Q: What does spin-polarised G0W0@HSE06 (with PBE+U's spin-orbit coupling added) give for NiO (space group Fm-3m) (start: HSE06)?
A: The band gap by G0W0 from HSE06 with spin-orbit coupling is 5.00 eV, the splitting of the conduction edge between the spins by G0W0 from HSE06 with spin-orbit coupling is 0.00 eV and the margin from the conduction edge up to the lowest empty d level by G0W0 from HSE06 with spin-orbit coupling is 0.53 eV.

Q: What does spin-polarised G0W0@HSE06 (with PBE+U's spin-orbit coupling added) give for cadmium manganese oxide (Cd3Mn2O5) (space group C2/m) (start: HSE06)?
A: The band gap by G0W0 from HSE06 with spin-orbit coupling is 1.46 eV, the splitting of the conduction edge between the spins by G0W0 from HSE06 with spin-orbit coupling is 0.00 eV and the margin from the conduction edge up to the lowest empty d level by G0W0 from HSE06 with spin-orbit coupling is 4.65 eV.

Q: What does spin-polarised G0W0@HSE06 (with PBE+U's spin-orbit coupling added) give for AgMnF3 (space group R-3c) (start: HSE06)?
A: The band gap by G0W0 from HSE06 with spin-orbit coupling is 4.78 eV and the splitting of the conduction edge between the spins by G0W0 from HSE06 with spin-orbit coupling is 0.00 eV.

Task: estimate the spin-polarised G0W0@HSE06 (with PBE+U's spin-orbit coupling added) result for jacobsite (Mn ferrite) (start: HSE06).
Answer: band gap by G0W0 from HSE06 with spin-orbit coupling 2.28 eV, splitting of the conduction edge between the spins by G0W0 from HSE06 with spin-orbit coupling 2.12 eV and margin from the conduction edge up to the lowest empty d level by G0W0 from HSE06 with spin-orbit coupling 0.00 eV

Task: estimate the spin-polarised G0W0@HSE06 (with PBEsol+U's spin-orbit coupling added) result for MnB2O4 (space group C2/c) (start: HSE06).
Answer: band gap by G0W0 from HSE06 with spin-orbit coupling 7.87 eV, splitting of the conduction edge between the spins by G0W0 from HSE06 with spin-orbit coupling 0.00 eV and margin from the conduction edge up to the lowest empty d level by G0W0 from HSE06 with spin-orbit coupling 0.37 eV